crystal  space group  theory  calculated min. direct gap [eV]  calculated band gap with SOC [eV]
MgCd2S3  Cmc2_1  HSE06  2.94  2.92